Simulation summary

GGA-PBEsol gives TiHfZr2 (P4/mmm) (on the lattice of ScHfZr2) a resistivity at 300 K of 47 μΩ cm. r²SCAN gives Al1 Ti3 Zn2 (#123) a resistivity at 300 K of 30 μΩ cm. r²SCAN gives Au1 Ir1 Sr4 (#123) (remark: doubtful) a resistivity at 300 K of 32 μΩ cm. GGA-PBEsol predicts that Mg3Au4Al (P4/mmm) has a resistivity at 300 K of 9 μΩ cm. GGA-PBEsol gives C1 In1 Ti1 W1 (#186) a resistivity at 300 K of 23 μΩ cm. GGA-PBEsol predicts that Sc6Al2CN (Fm-3m) (-1.2% uniaxial strain along [111]) has a resistivity at 300 K of 22 μΩ cm. GGA-PBEsol predicts that tungsten diphosphide (#12) ([100]–[010] shear strain: +3.6%) has a resistivity at 300 K of 46 μΩ cm. r²SCAN predicts that PtNiSi4 (R-3m) has a resistivity at 300 K of 19 μΩ cm. GGA-PBEsol predicts that NbAu2 (Cmcm) has a resistivity at 300 K of 46 μΩ cm. GGA-PBEsol predicts that TaCu2 (I4/mmm) (remark: doubtful) has a resistivity at 300 K of 17 μΩ cm. GGA-PBEsol gives Mo1 P4 Ta2 Zr1 (#156) (remark: doubtful) a resistivity at 300 K of 57 μΩ cm. GGA-PBEsol gives C2 Nb1 Zr1 (#166) a resistivity at 300 K of 19 μΩ cm. In the lab, Zr0.5Nb0.5C (alloy, Fm-3m) shows a resistivity of 68 μΩ cm (before irradiation). r²SCAN predicts that Au2 Pd2 Sn1 (#139) (in the unit cell of Pd2Au2Al) has a resistivity at 300 K of 6 μΩ cm. r²SCAN gives cupric oxide (#131) a resistivity at 300 K of 36 μΩ cm. GGA-PBEsol predicts that BaAuGe (P63/mmc) has a resistivity at 300 K of 60 μΩ cm. r²SCAN predicts that Ge1 Ni3 (#194) has a resistivity at 300 K of 13 μΩ cm. GGA-PBEsol predicts that Ag2 Cu1 (#123) has a resistivity at 300 K of 2 μΩ cm. r²SCAN predicts that Se1 Zr2 (#129) has a resistivity at 300 K of 78 μΩ cm. GGA-PBEsol gives Ti2VC2Si (P-6m2) a resistivity at 300 K of 38 μΩ cm. GGA-PBEsol gives Ir1 Si1 Y2 (#38) a resistivity at 300 K of 58 μΩ cm. r²SCAN predicts that rock salt zirconium nitride (#225) (+0.8% biaxial strain parallel to (110)) has a resistivity at 300 K of 15 μΩ cm. Experiment gives unstrained ZrN (cubic (A1), Fm-3m) a resistivity of 13.6 μΩ cm. r²SCAN predicts that Ba4GeP (P4/mmm) (remark: doubtful) has a resistivity at 300 K of 98 μΩ cm. GGA-PBEsol predicts that Mo2 Pt1 Ti1 (#40) (remark: doubtful) has a resistivity at 300 K of 142 μΩ cm. r²SCAN gives Ge1 Ir1 La1 (#194) a resistivity at 300 K of 71 μΩ cm.